DFT results

r²SCAN predicts that S-for-Co substitution at the fluorite CoSi2 Σ3 (112)[1-10] STGB (most open Co substitutional site, solute coverage 1/1.04 nm⁻²) (remark: not checked against measurements) has a solute binding energy relative to a substitutional site in bulk CoSi2, negative if bound of 0.16 eV.